DFT results

## amorphous In-Zn oxide (In:Zn = 1:5), O atom (of a hydroxyl; neighbours Zn at 2.07 Å (which has 4 O), Zn at 2.08 Å (4 O), In at 2.30 Å (5 O); H at 0.973 Å; 0.97 Å from the defect) at an O vacancy holding two H (charge +2; as one H on metal and a hydroxyl; the missing O was bonded to 3 In; nearest metals In at 2.1 Å, In at 2.2 Å, In at 2.9 Å, Zn at 3.5 Å and In at 3.6 Å)
HSE06 on r²SCAN geometries results
remark: such values missed their lab check; a learned potential made the glass
¹⁷O quadrupole coupling constant (C_Q): -5.42 MHz
electric-field-gradient (EFG) asymmetry η: 0.35

## NaCl-type GaN with Sc substituting 50% of the cations, zero pressure, one Ga24Sc24N48 SQS
PBEsol results
remark: the same calculation in r2SCAN+rVV10 missed its lab check
energy relative to the wurtzite phase: 91.6 meV per formula unit

## hexagonal lanthanum oxide (P-3m1), Cu incorporated on the La sublattice (CuLa), minimum-energy configuration at every charge state
DD-r²SCAN results
remark: not checked against measurements
(1-/2-) level relative to the valence band maximum: 3.23 eV
dε(-1/-2)/dP, referenced to the VBM: 63 meV/GPa
d(EC − ET)/dp, -1/-2 level: -60 meV/GPa

## O interstitial solute at the 86° (8 -9 1 5)/(4 -3 -1 -15) asymmetric GB in hcp-Ru, 143 sites prescreened with a machine-learned potential, this one at rank 105 from the most stable, 0.97 solute atoms per square nanometre
r²SCAN results
shortest O-Ru contact: 1.91 Å
oxygen solute charge by Bader partitioning: -0.97 e
Voronoi cell volume of the O solute: 10.7 Å^3

## neutral Li atom interacting with a neutral Hf atom in vacuum, lowest-energy state found, with respect to the isolated atoms
scalar-relativistic r²SCAN results
remark: not checked against measurements; lacks spin-orbit coupling, which matters here
potential energy of interaction with the atoms 2.2 Å apart: -0.087 eV
potential energy of interaction with the atoms 2.4 Å apart: -0.357 eV

## the reaction AlH2(Me-amd)* → AlH2* + Me-amd* on Al-terminated θ-CuAl2(001), Me-amd: N,N'-dimethylacetamidinate
r²SCAN+rVV10//rev-vdW-DF2 results
remark: the same calculation in rev-vdW-DF2 missed its lab check; DFT didn't follow the whole path
activation energy from the adsorbed reactant: 1.03 eV
apparent activation barrier, referenced to the gas-phase reactant: -1.55 eV

## neutral Cr atom interacting with a neutral Pb atom in vacuum, lowest-energy state found, with respect to the isolated atoms
scalar-relativistic Hartree-Fock results
remark: not checked against measurements; lacks spin-orbit coupling, which matters here
potential energy of interaction with the atoms 1 Å apart: 197.7 eV
potential energy of interaction with the atoms 1.1 Å apart: 134.3 eV
potential energy of interaction with the atoms 1.2 Å apart: 91.32 eV
potential energy of interaction with the atoms 1.3 Å apart: 61.89 eV
potential energy of interaction with the atoms 1.4 Å apart: 41.76 eV
potential energy of interaction with the atoms 1.5 Å apart: 28.34 eV

## Si(111) with singly terminated top-layer atoms (7.8 per nm² carrying F instead of H, any others keeping H), recoil ejection of SiF from the surface, outward momentum normal to the surface imparted to the entire SiF moiety, attached via 3 Si–Si bonds with its Si lying 1.61 Å beneath the topmost atom, 1.15 nm² simulation cell, 0 K
r²SCAN molecular dynamics results
remark: not checked against measurements
estimated outward kinetic energy of the ejected SiF after a recoil of 7.607 eV: 0.38 eV
estimated outward kinetic energy of the ejected SiF after a recoil of 8.812 eV: 1.73 eV

## wurtzite-type GaN with magnesium substituted on 16.7% and zirconium on 16.7% of the cation sites, (0001) film, equibiaxial strain +2%, one SQS realization, cell contents Ga32Mg8Zr8N48
LDA results
remark: not checked against measurements
thickness coupling coefficient kt²: 19.7 %

## F on O's site in amorphous In-Ga-Zn oxide (In:Ga:Zn = 1:1:2), at an O site originally bonded to Zn at 1.88 Å, Zn at 1.88 Å, In at 2.08 Å, Fermi level at the conduction band minimum, against ½F2 and ½O2
HISS results
remark: a learned potential made the glass; not checked against measurements; one site in one model; may include the glass's own relaxation; includes a lasting rearrangement of the glass
energy required to form the defect in charge state -1: 0.15 eV

## gas-phase reaction AlMe2(acac) → AlMe(acac) + Me, acac: acetylacetonato
PBE0-D3(BJ) results
remark: not checked against measurements
BDE_298: 354.0 kJ mol⁻¹
reaction entropy ΔSr (298 K, 1 bar): 161 J/(mol K)

## atomic Cl adsorbed on Al/Sc-terminated Al3Sc(111) precovered with 12.1 N per nm², 1.16 nm² cell
RPBE//rev-vdW-DF2 results
remark: the same calculation in rev-vdW-DF2 missed its lab check on clean surfaces; the surface itself rearranges; the layer rearranges into a lower form than its reference; the layer has a lower arrangement that the search missed; may include a further rebuilding of the surface
Ead (negative = bound): -4.30 eV
shift in adsorption energy vs. the clean surface (positive if weaker): -0.78 eV

## bond scission of adsorbed CH3CHCHC that gives CH2CHCHC* and H* on molybdenum (110)
harmonic transition-state theory on rev-vdW-DF2 results
remark: this method missed its lab check on barriers
lg(k_fwd/s⁻¹) at 200 °C: 8.8
lg(k_fwd/s⁻¹) at 300 °C: 9.5
lg(k_fwd/s⁻¹) at 400 °C: 10.0
log10(k_rev/s⁻¹) at 300 °C, per site at unit coverages: 3.4

## wurtzite GaN with Be on 8.33% of the cation sites and Ti on 8.33% of the cation sites, stress-free, one quasi-random Ga40Be4Ti4N48 cell, single domain
HSE06 results
remark: not checked against measurements
piezoelectric coefficient e33: 0.73 C/m2
piezoelectric coefficient e31: -0.31 C/m2
piezoelectric coefficient e15: -0.19 C/m2
piezoelectric modulus e31,f of a laterally clamped film: -0.51 C/m2

## MoCl5 on amorphous SiO2 with 4.1 Si-CH3 groups/nm², adsorbed as the whole molecule, 0.69 per square nanometre
RPBE-D3//r²SCAN+rVV10 results
remark: not checked against measurements; one small patch, and a learned potential made the glass
energy of adsorption, negative when adsorption is favorable: -0.61 eV

## InGaZnO4 in the amorphous state, O atom (bonded to 2 In and 1 Ga at 1.85 to 2.19 Å) (the higher in coupling of 2 such), defect-free, melt-quenched sample 1
HSE06 on r²SCAN geometries results
remark: such values missed their lab check; a learned potential made the glass
¹⁷O quadrupole coupling constant (C_Q): 5.38 MHz

## NH2- and NH-covered beta-phase Si3N4(0001) (6.0 and 6.0 per nm², respectively), C atom (in C6H15O3Si; bonded to 2 H, O and C; one of 3 alike) of the adsorbed product of the step N-H* + Si(OEt)4 → N-Si(OEt)3* + EtOH, surface concentration Γ = 0.67 nm⁻²
HSE06 ΔSCF on r²SCAN+rVV10 geometries results
remark: not checked against measurements; the product may have lower forms
core-level C 1s binding-energy shift (relative to C bonded to 2 H, O and C in gaseous Si(OEt)4): -1.07 eV

## SbMe3 adsorbed on hydroxylated α-Al2O3(0001), with 15.3 bridging OH per nm², adsorbed as the whole molecule, 0.73 per square nanometre
r²SCAN+rVV10 results
remark: not checked against measurements
energy of adsorption, negative when adsorption is favorable: -0.57 eV

## vacancy-compensated Ca-doped Pca2₁ HfO2, Ca on 3.12% of cation sites and vacancies on 1.56% of O sites, zero external stress, one special quasi-random Hf31CaO63 cell, domain-wall-free switching with interchange of the spacer and polar layers
PBEsol results
remark: not checked against measurements
ΔE between final and initial polarization states, E_final − E_initial, with dopants kept on their original sites: 18.1 meV per formula unit
spontaneous polarisation along c, taken as half the switched charge: 50.4 μC/cm²

## solid Cu2(C6H10)2(C2O4) (C6H10 has SMILES CCC#CCC, C2O4 has SMILES O=C([O-])C(=O)[O-]), molecular solid, P21/c, 2 f.u. per primitive cell
rev-vdW-DF2 results
ρ: 1.683 g/cm3
lattice constant along the unique axis: 5.539 Å
wavenumber of the softest optical mode at Γ: 38 1/cm

## baddeleyite-type hafnium oxide, Ca incorporated on the Hf sublattice (CaHf), charge state -2
r²SCAN results
Ca displacement from the ideal lattice site: 0.05 Å

## monoclinic Hf0.5Zr0.5O2, space group P21/c, doped with zinc (9.38% of cation sites) and containing 4.69% compensating oxygen vacancies, zero pressure, one Zr15Hf14Zn3O61 SQS
r²SCAN+rVV10 results
effective coordination number around O: 3.4
average bond length lav of O: 2.120 Å

## PdAl (P213), randomly placed Pd atoms on Al sites, 6.2 per 100 lattice sites, or 12% of the Al sites
PBEsol results
RMS atomic displacement from lattice sites: 0.12 Å
largest principal strain against the perfect crystal at equal volume (in any cell, uncertain by up to 2 points): 0.7 %

## van der Waals stack of 3 GaSe monolayers in AbbA-BccB-CaaC registry, stacking notation starts at the bottom, capitals mark anions
LDA results
remark: not checked against measurements; the LDA lacks long-range dispersion
interlayer binding energy per van der Waals gap: 8.89 meV Å⁻²

## molybdenum disilicide (MoSi2) (I4/mmm), unsupported 1.78-nm-thick nanosheet with (101) faces, made, atomic layers: 18, termination: Si on Mo (both faces), unrelaxed first interlayer spacing: 0.99 Å, temperature: 300 K, current direction: [1-1-1]
r²SCAN results
remark: not checked against measurements
width-normalised Sharvin conductance GSh/W: 6.93 G₀/nm
specific ballistic conductance Gb/A: 0.302 ×10¹⁵ S/m²
ballistic G/A as a fraction of the bulk value: 2.23
conductivity ratio σ/σ_bulk assuming equal, constant relaxation times: 1.26

## clean (110)-oriented AlAs surface, reaction P (adatom) + As (top layer) → P (top layer) + As (adatom) (an adatom's exchange into the top layer), periodic surface cell, 1.36 nm²
transition-state theory on HSE06-D3(BJ)//r²SCAN+rVV10 results
remark: not checked against measurements; a lower path may exist
log10 of the rate coefficient for crossing the barrier, in s⁻¹, at 400 °C: 7.5
log10 of the rate coefficient for crossing the barrier, in s⁻¹, at 550 °C: 8.5
log10 of the rate coefficient for crossing the barrier, in s⁻¹, at 700 °C: 9.1

## vacancy-compensated Ca-doped Pca2₁ HfO2, Ca on 3.12% of cation sites and vacancies on 1.56% of O sites, (111) layer under equibiaxial strain of +3%, one Hf31CaO63 special quasi-random cell, domain-wall-free switching with interchange of spacer and polar sublayers
r²SCAN+rVV10 results
remark: not checked against measurements; another path to the same state is lower
ferroelectric switching barrier: 50.3 meV per formula unit

## gas-phase dissociation BMe3(AsH3)⁺ → BMe3⁺ + AsH3
ωB97M-V//ωB97X-D3(BJ) results
remark: not checked against measurements
dissociation energy at 0 K: 0.81 eV

## a-InGaZnO (In:Ga:Zn = 1:3:2), O atom (bonded to 1 In and 2 Ga; 2.48 Å from the defect) at an O vacancy holding one H (charge -1; as H on metal; the missing O was bonded to 1 In, 1 Ga and 2 Zn; nearest metals Zn at 1.4 Å, Ga at 1.6 Å, Zn at 2.3 Å, In at 2.4 Å and Ga at 3.4 Å)
r²SCAN results
remark: not checked against measurements; a learned potential made the glass; it may ionize in a larger cell; metals trap two of the electrons, and in HSE06 such forms are almost never as stable as charge +1; without the cell's charged background, about 0.2 eV higher per unit of positive charge; with the core hole its sign may differ
initial-state contribution to the O 1s binding energy shift from the average over O atoms in the defect-free film: -0.28 eV
initial-state chemical shift of the O 1s XPS binding energy from the same atom's defect-free value: -0.35 eV

## the first intermediate in the aqueous cleavage of the W-O bond of WO2(OH)-OWO2OH (a cluster model of WO3) by HO2⁻ (keeping its O-O bond), 3 further explicit waters, etchant at 1 mol/L, a path on which the metal first binds the new group; at this point: with the bond whole and a new group other than water on the metal
ωB97M-V/SMD//B3LYP-D4 results
W-O WBO (bond to leaving group): 0.69
IAO atomic charge at the W centre: 2.09 e
q_IAO(leaving O): -0.87 e

## a-InGaZnO (In:Ga:Zn = 2:1:3), In atom (bonded to 5 O; 3.60 Å from the defect) at an O vacancy holding one H (charge +1; as H on metal; the missing O was bonded to 1 In, 2 Ga and 1 Zn; nearest metals Ga at 1.8 Å, Zn at 2.0 Å, Ga at 2.3 Å, In at 2.6 Å and In at 3.3 Å)
r²SCAN results
remark: not checked against measurements; a learned potential made the glass; without the cell's charged background, about 0.2 eV higher per unit of positive charge; with the core hole its sign may differ
initial-state contribution to the In 1s binding energy shift from the average over In atoms in the defect-free film: 0.18 eV
initial-state chemical shift of the In 1s XPS binding energy from the same atom's defect-free value: -0.14 eV

## adsorbed SiHF on Ir(111)
optB88-vdW//rev-vdW-DF2 results
remark: the same calculation in rev-vdW-DF2 missed its lab check
ΔEf (vs. HF(g), SiH4(g), H2(g)): -2.94 eV